At the HSE06 on r2SCAN geometries level, an O atom (bonded to 2 In and 1 Ga; to 2 In, 1 Ga and 1 Zn without the defect; 2.55 Å from the defect) at an O vacancy (charge +2; the missing O was bonded to 2 In, 1 Ga and 1 Zn; nearest metals In at 2.1 Å, In at 2.3 Å, Ga at 2.4 Å, Zn at 2.9 Å and Ga at 3.3 Å) in amorphous In-Ga-Zn oxide (In:Ga:Zn = 3:1:2) (remark: such values missed their lab check; a learned potential made the glass; includes a lasting rearrangement of the glass) shows a quadrupole coupling C_Q of ¹⁷O of -3.03 MHz. At the HSE06 ΔSCF on r2SCAN+rVV10 geometries level, a surface Si atom (bonded to 3 O, and to C of the adsorbate; 1.4 Å below the adsorbate-free surface's top heavy atom) beside reacted AlMe3 (split into C2H6Al (on O) and CH3 (on Si)) on dried amorphous SiO2, with strained, exposed Si and 1.4 free OH per nm² (coverage 0.69 per nm²) (remark: its lab check passed, but had no case like this; one small patch, and a learned potential made the glass; the surface is metastable, as it has a lower form; other products may be lower) shows a core-level Si 2p3/2 binding energy (from the vacuum level of the adsorbate-free surface, calibrated to one measured line) of 108.72 eV and a core-level Si 2p3/2 binding-energy shift (relative to the substrate's own line) of -0.13 eV. At the DFT-r2SCAN level, V_Pt-V_Al divacancy in trigonal Pt2Al3 in P-3m1 (remark: not checked against measurements) shows a binding energy (positive if they attract) (Al vacancy and Pt vacancy) of 0.53 eV. According to RPBE + transition-state theory with a kT/h prefactor, a near-interface Si dangling bond with two Si and one Ge back-bonds in the HfO2/SiO2/Si-strained Si0.75Ge0.25(001) stack (0.4 Å into the Si0.75Ge0.25 from interface 1, the upper (001) face of Si0.75Ge0.25 against SiO2, total charge 0, reaction: Si• + H2 → Si-H + H) (remark: one path at one site in one model; the released atom ends up bonded, not free; a higher saddle may be missing; the same calculation in HSE06 missed its lab check) has a log10 of the zero-point-corrected forward rate per second (at 125 °C) of -2.9 and a log10 of the zero-point-corrected forward rate per second (at 400 °C) of 3.8. According to PBEsol on HSE06 geometries, substitutional Si on the Hf site neighboring substitutional N on the O site in m-HfO2 (charge +2, spin 1/2, on the O site with 3 Hf at a mean 2.08 Å, about C1 symmetry, nucleus: O with 1 N at 1.36 Å and 2 Hf at 2.07 to 2.18 Å, 1.36 Å from the atom with the most spin) has an isotropic ¹⁷O hyperfine coupling a of -7.83 MHz, an axial ¹⁷O hyperfine coupling b (A∥ = a + 2b) of -32.0 MHz, a quadrupole coupling eQVzz/h of ¹⁷O of -10.2 MHz and a net spin on the atom (in its Voronoi cell) of 0.188 electrons. According to RPBE, tetragonal CaNi2Ge2 in I4/mmm (remark: not checked against measurements) has a Fermi surface area summed over both spins of 30.3 Å⁻², a mean Fermi velocity of 5.36 ×10⁵ m/s and a density of states at the Fermi level of 0.639 states/(eV atom). At the rev-vdW-DF2//r2SCAN+rVV10 level, SiH3(NSi2H6) adsorbed on a full inhibitor layer of (dimethylamino)trimethylsilane (bound by SiMe3(NMe2) → SiC5H14N* + ½ H2; 2.0 per nm²), less one molecule per cell, on bare W(110) slab (cell footprint 1.48 nm²) (remark: not checked against measurements) shows a molecular adsorption energy (negative if bound) of -6.01 eV. According to RPBE ΔSCF on r2SCAN+rVV10 geometries, a Si atom (bonded to 2 H and 2 I) of intact adsorbed SiH2I2 on Ir(111) (clean surface) (coverage 0.98 × 10¹⁴ cm⁻²) (remark: its lab check passed, but had no case like this; at best metastable, as a reacted form is lower) has a core-level Si 2p3/2 binding energy (from the Fermi level, calibrated to one measured line) of 100.89 eV. At the DFT-r2SCAN level, an O atom (bonded to 4 Zn; 2.87 Å from the defect) at an O vacancy (charge +2; the missing O was bonded to 2 In and 1 Zn; nearest metals Zn at 2.4 Å, Zn at 2.8 Å, In at 2.9 Å, Ga at 3.9 Å and Zn at 4.0 Å) in low-density a-InGaZnO4 model with ρ = 4.75 g·cm⁻³ (remark: such values missed their lab check; a learned potential made the glass; includes a lasting rearrangement of the glass; the sign means little, as η is near 1) shows a quadrupole coupling C_Q of ¹⁷O of 2.09 MHz and a field-gradient asymmetry η of 0.95. According to HSE06 on r2SCAN geometries, an O atom (bonded to 3 Ga at 1.81 to 1.93 Å) in Ga2O3 in the amorphous state (melt-quench model no. 4, without defects) (remark: such values missed their lab check; a learned potential made the glass) has a quadrupole coupling C_Q of ¹⁷O of 6.48 MHz. According to PBE0-D3(BJ)//ωB97X-D3(BJ), the gas-phase dissociation Ir(acac)(C4H6) → Ir(C4H6) + acac (acac: acetylacetonato, ligand: butadiene) (remark: not checked against measurements) has a bond dissociation energy at 0 K of 5.13 eV. According to r2SCAN-D4//ωB97X-D3(BJ), the gas-phase ion-pair formation e⁻ + SiH3(CH2tBu) → SiH3⁻ + CH2tBu⁺ (rearranged) + e⁻ (remark: not checked against measurements) has a thermochemical threshold energy at 0 K of 8.48 eV.